DFT results

| formula | symmetry | method | σ_abs/V for a small spherical nanoparticle in water at λ = 400–700 nm [μm²/μm³] | σ_abs/V for a small spherical nanoparticle in water at λ = 700–1350 nm [μm²/μm³] |
|---|---|---|---|---|
| C2 Ge1 V4 Zn1 | P-6m2, #187 | r²SCAN | 15 | 5.4 |
| Sc1 Zn4 Zr1 | F-43m, #216 | r²SCAN | 23 | 4.4 |
| Mg5Ga2 | Ibam | r²SCAN | 7.3 | 2.5 |
| Pr2Ni3Ge5 | Ibam | r²SCAN | 14 | 5.6 |
| Au6 Si2 Y1 | P4/mmm, #123 | r²SCAN | 18 | 5.0 |
| Cd1 Ge2 Na6 | C2/m, #12 | r²SCAN | 17 | 3.6 |
| Ir1 Ta1 | P21/m, #11 | r²SCAN | 9.4 | 4.9 |
| Y8CP3Se4 | R-3m | r²SCAN | 10 | 19 |
| Sc2Ni2In | Cmmm | r²SCAN | 17 | 5.8 |
| Ba1 Ru1 Si1 | P4/nmm, #129 | r²SCAN | 20 | 13 |
| Ag5 Ba1 Sn2 | Immm, #71 | r²SCAN | 27 | 6.1 |
| In1 Ru1 Y4 | F-43m, #216 | r²SCAN | 15 | 5.4 |
| Ag2 Br4 Na1 | Imma, #74 | r2SCAN+rVV10 | 5.0 | 23 |
| Cu3 Ir1 Zn1 | P21/m, #11 | r²SCAN | 16 | 4.8 |
| La5Ge3P | P63/mcm | r²SCAN | 13 | 5.6 |
| Ba2MgGa2 | C2/m | r²SCAN | 18 | 6.9 |